α-cristobalite SiO₂(101) surface with 4.9 NH₂/nm², band of the antisymmetric C-H stretch of CH3 bonded to N (the lower in wavenumber of 2 such; 3 modes per cell) at the reacting site after the step N-H* + Hf(NEtMe)4 → N-Hf(NEtMe)3* + HNEtMe, 1.6 nm² cell; GGA-PBEsol (remark: such values missed their lab check in r2SCAN+rVV10; one of several forms of this termination; the product may have lower forms); ω_harm (intensity-weighted mean) 2894 cm⁻¹
clean (0001) surface of ruthenium, band of the antisymmetric N-H stretch of NH2 bonded to two Ru (one mode per cell) at the reacting site after the step NH3 → NH2* + H* (NH3 dissociates at a bond to H), 1.0 nm² cell; GGA-PBEsol (remark: such values missed their lab check in r2SCAN+rVV10; the product may have lower forms); ω_harm 3410 cm⁻¹